First-principles data

Task: estimate the r2SCAN+rVV10 result for a Hf substitutional on Ga in GaSb.
Answer: distance from the Hf atom to its nearest neighbour, Sb (charge +1) 2.77 Å, displacement of the Hf atom from the lattice site (charge +1) 0.18 Å, distance from the Hf atom to its nearest neighbour, Ga (charge 0) 2.79 Å, displacement of the Hf atom from the lattice site (charge 0) 2.45 Å, distance from the Hf atom to its nearest neighbour, Ga (charge -1) 2.76 Å and displacement of the Hf atom from the lattice site (charge -1) 2.48 Å